[LAK] orthorhombic SiSn [Imm2] (remark: doubtful: so small a gap may close between the k-points): calculated band gap = 0.1 eV
[r²SCAN+D3(BJ)] Sb2SSeTe, freestanding sheet (remark: doubtful): electron affinity = 3.9 eV
[r²SCAN] In2Si2O7 [Fd-3m], on the lattice of In2Ge2O7: hole mass (harmonic mean over directions) = 1.788 m_e
[GGA-PBE] monoclinic NbLaBa2Se6 [C2/m]: density = 5.208 g/cm³, mean distance to the nearest neighbour = 2.772 Å, lattice constant a = 12.93 Å, lattice constant b = 7.538 Å, lattice constant c = 7.764 Å, β of the conventional cell = 124.3 °
[PET-MAD-S 1.6 (machine-learned potential)] trigonal PdK2C2 [P-3m1], +1.2% axial strain in the [0001] direction: volume = 24 Å³/atom
[rigid-ion Morse (force field)] GeSiO4 [Fmmm], at 12 GPa: volume = 18 Å³/atom
[HSE] monoclinic PbAg4SrO4 [C2], +3% biaxial (010) strain at constant perpendicular cell length: calculated smallest direct gap = 3.070 eV
[GGA-PBE] cubic ScN, constrained to the HfN lattice: mean distance to the nearest neighbour = 2.274 Å, mean distance from the Sc site to its 6 nearest neighbours = 2.274 Å
[GGA-PBE] InAgI2, freestanding sheet: mean distance to the nearest neighbour = 2.958 Å, height between the outermost atoms = 5.398 Å, lattice constant a = 4.593 Å, lattice constant b = 9.337 Å, mean distance from the In site to its 8 nearest neighbours = 3.588 Å
[GGA-PBEsol] monoclinic SnIn2CdSb4 [Cm]: volume = 35 Å³/atom
[PET-MAD-S 1.6 (machine-learned potential)] hexagonal PbMgNi4 [P-6m2], at 10 GPa: volume = 13 Å³/atom
[revPBE] VS2, sheet: density of states within about 0.2 eV of the Fermi level = 0.760 states/eV per atom